{"formula": "Ag monomer on Mo(211)", "xc": "transition-state theory on RPBE with r2SCAN+rVV10's prefactor", "remark": "the same calculation in r2SCAN+rVV10 missed its lab check on barriers", "surface-diffusion hop rate per path, second-lowest-barrier direction, 25 °C [s⁻¹]": 79, "surface-diffusion hop rate per path, second-lowest-barrier direction, 100 °C [s⁻¹]": 9200, "surface-diffusion hop rate per path, second-lowest-barrier direction, 250 °C [s⁻¹]": 2.1e+06, "surface-diffusion hop rate per path, second-lowest-barrier direction, 400 °C [s⁻¹]": 4.3e+07}
{"formula": "isolated Ga adatom on the bare InP(110) surface", "xc": "transition-state theory on r2SCAN+rVV10", "remark": "this method missed its lab check on barriers", "surface-diffusion hop rate per path, second-lowest-barrier direction, 25 °C [s⁻¹]": 120000, "surface-diffusion hop rate per path, second-lowest-barrier direction, 100 °C [s⁻¹]": 3.4e+06, "surface-diffusion hop rate per path, second-lowest-barrier direction, 250 °C [s⁻¹]": 1.5e+08, "surface-diffusion hop rate per path, second-lowest-barrier direction, 400 °C [s⁻¹]": 1.2e+09}
{"formula": "a single Zn adatom on Cu(110)", "xc": "transition-state theory on PBEsol with r2SCAN+rVV10's prefactor", "remark": "the same calculation in r2SCAN+rVV10 missed its lab check on barriers", "surface-diffusion hop rate per path, second-lowest-barrier direction, 25 °C [s⁻¹]": 0.28, "surface-diffusion hop rate per path, second-lowest-barrier direction, 100 °C [s⁻¹]": 130, "surface-diffusion hop rate per path, second-lowest-barrier direction, 250 °C [s⁻¹]": 140000, "surface-diffusion hop rate per path, second-lowest-barrier direction, 400 °C [s⁻¹]": 7e+06}
{"formula": "a single Rh adatom on W(100)", "xc": "transition-state theory on PBEsol with r2SCAN+rVV10's prefactor", "remark": "the same calculation in r2SCAN+rVV10 missed its lab check on barriers", "surface-diffusion hop rate per path, second-lowest-barrier direction, 25 °C [s⁻¹]": 2.9e-10, "surface-diffusion hop rate per path, second-lowest-barrier direction, 100 °C [s⁻¹]": 7.1e-06, "surface-diffusion hop rate per path, second-lowest-barrier direction, 250 °C [s⁻¹]": 0.70, "surface-diffusion hop rate per path, second-lowest-barrier direction, 400 °C [s⁻¹]": 410}
{"formula": "isolated Au adatom on the bare GaAs(110) surface", "xc": "transition-state theory on HSE06//r2SCAN+rVV10 with r2SCAN+rVV10's prefactor", "remark": "the same calculation in r2SCAN+rVV10 missed its lab check on barriers", "surface-diffusion hop rate per path, second-lowest-barrier direction, 25 °C [s⁻¹]": 0.0032, "surface-diffusion hop rate per path, second-lowest-barrier direction, 100 °C [s⁻¹]": 2.8, "surface-diffusion hop rate per path, second-lowest-barrier direction, 250 °C [s⁻¹]": 6400, "surface-diffusion hop rate per path, second-lowest-barrier direction, 400 °C [s⁻¹]": 460000}